DFT results

Compound & Case & Method & Remark & In 1s XPS binding energy shift (initial-state approximation) referenced to the mean of all In sites in the defect-free film [eV] & In 1s BE shift (initial state only, same atom, defective minus pristine) [eV] \\
\hline
amorphous In-Ga mixed oxide with a molar In-to-Ga ratio of 2:1 & In atom (with a share of the trapped electrons; neighbours O at 2.07, 2.12 and 2.21 Å; nearest metal Ga at 2.58 Å; 1.93 Å from the defect) at an O vacancy holding one H (charge -1; as H on metal; the missing O was bonded to 2 In and 2 Ga; nearest metals In at 1.9 Å, Ga at 1.9 Å, Ga at 2.1 Å, In at 2.6 Å and Ga at 3.5 Å) & r²SCAN & not checked against measurements; a learned potential made the glass; metals trap two of the electrons, and in HSE06 such forms are almost never as stable as charge +1; without the cell's charged background, about 0.2 eV higher per unit of positive charge; with the core hole its sign may differ & 0.13 & -0.38 \\